Calculated properties

Q: What does optB88-vdW//rev-vdW-DF2 give for the reaction 2/3 Ru3(CO)12(g) + 3/2 Si2H6(g) → Ru2Si3(s) + 8 CO(g) + 9/2 H2(g) (remark: this method missed its lab check, putting depositions too far uphill)?
A: The reaction energy without zero-point or thermal corrections is 3.04 eV, the Gibbs free energy of reaction at 200 °C and 1 bar partial pressure of each gas is -4.02 eV, the Gibbs free energy of reaction at 300 °C and 1 bar partial pressure of each gas is -5.35 eV and the Gibbs free energy of reaction at 400 °C and 1 bar partial pressure of each gas is -6.67 eV.

Q: What does r2SCAN+rVV10//rev-vdW-DF2 give for the reaction 17 NiSi(s) + Ni(tmeda)Cl2(g) → 9 Ni2Si(s) + 1/2 Si3N4(s) + 6 SiC(s) + 1/2 SiCl4(g) + 8 H2(g) (tmeda: tetramethylethylenediamine) (remark: this method missed its lab check, putting depositions too far uphill)?
A: The reaction energy without zero-point or thermal corrections is -4.20 eV, the Gibbs free energy of reaction at 200 °C and 1 bar partial pressure of each gas is -10.15 eV, the Gibbs free energy of reaction at 300 °C and 1 bar partial pressure of each gas is -11.03 eV and the Gibbs free energy of reaction at 400 °C and 1 bar partial pressure of each gas is -11.90 eV.

Task: estimate the r2SCAN+rVV10//rev-vdW-DF2 result for the reaction Ru(tmm)(CO)3(g) + 11/2 O2(g) → Ru(s) + 4 CO2(g) + 3 CO(g) + 3 H2O(g) (tmm: trimethylenemethane) (remark: this method missed its lab check, putting depositions too far uphill).
Answer: reaction energy without zero-point or thermal corrections -20.36 eV, Gibbs free energy of reaction at 200 °C and 1 bar partial pressure of each gas -22.64 eV, Gibbs free energy of reaction at 300 °C and 1 bar partial pressure of each gas -23.12 eV and Gibbs free energy of reaction at 400 °C and 1 bar partial pressure of each gas -23.59 eV

Q: What does r2SCAN+rVV10//rev-vdW-DF2 give for the reaction Ir(C2H4)2Cp(g) + 49/2 O3(g) → Ir(s) + 9 CO2(g) + 49/2 O2(g) + 13/2 H2O(g) (remark: this method missed its lab check, putting depositions too far uphill)?
A: The reaction energy without zero-point or thermal corrections is -96.09 eV, the Gibbs free energy of reaction at 200 °C and 1 bar partial pressure of each gas is -105.59 eV, the Gibbs free energy of reaction at 300 °C and 1 bar partial pressure of each gas is -107.66 eV and the Gibbs free energy of reaction at 400 °C and 1 bar partial pressure of each gas is -109.69 eV.

Task: estimate the RPBE//rev-vdW-DF2 result for the reaction Ti(N(CH3)2)2Cl2(g) + 5/4 Al(CH3)3(g) → TiAl(s) + 1/4 Al(CH3)Cl2(g) + 2 CH3NCH2(g) + 3/2 CH3Cl(g) + 2 CH4(g) (remark: this method missed its lab check, putting depositions too far uphill).
Answer: reaction energy without zero-point or thermal corrections 3.21 eV, Gibbs free energy of reaction at 200 °C and 1 bar partial pressure of each gas 1.15 eV, Gibbs free energy of reaction at 300 °C and 1 bar partial pressure of each gas 0.75 eV and Gibbs free energy of reaction at 400 °C and 1 bar partial pressure of each gas 0.37 eV

Task: estimate the r2SCAN+rVV10//rev-vdW-DF2 result for the reaction 3/2 [RhCl(CO)2]2(g) + 11 SiH3Cl(g) → Rh3Si4(s) + 7 SiCl2(g) + 6 CO(g) + 33/2 H2(g) (remark: this method missed its lab check, putting depositions too far uphill).
Answer: reaction energy without zero-point or thermal corrections 8.65 eV, Gibbs free energy of reaction at 200 °C and 1 bar partial pressure of each gas -2.67 eV, Gibbs free energy of reaction at 300 °C and 1 bar partial pressure of each gas -4.76 eV and Gibbs free energy of reaction at 400 °C and 1 bar partial pressure of each gas -6.87 eV

Q: What does rev-vdW-DF2 give for the formation of solid CoSi$_{2}$ from Co(CO)$_{4}$(g), 2 SiHCl$_{3}$(g) and 2 H$_{2}$(g) with release of 4 CO(g) and 6 HCl(g) (remark: this method missed its lab check, putting depositions too far uphill)?
A: The reaction energy without zero-point or thermal corrections is 5.41 eV, the Gibbs free energy of reaction at 200 °C and 1 bar partial pressure of each gas is 2.02 eV, the Gibbs free energy of reaction at 300 °C and 1 bar partial pressure of each gas is 1.36 eV and the Gibbs free energy of reaction at 400 °C and 1 bar partial pressure of each gas is 0.71 eV.

Task: estimate the RPBE//rev-vdW-DF2 result for solid molybdenum formation via MoCl4(g) + 2/3 Al(CH3)3(g) → Mo(s) + 2/3 AlCl3(g) + 2 CH3Cl(g) (remark: this method missed its lab check, putting depositions too far uphill).
Answer: reaction energy without zero-point or thermal corrections -0.76 eV, Gibbs free energy of reaction at 200 °C and 1 bar partial pressure of each gas -1.07 eV, Gibbs free energy of reaction at 300 °C and 1 bar partial pressure of each gas -1.14 eV and Gibbs free energy of reaction at 400 °C and 1 bar partial pressure of each gas -1.20 eV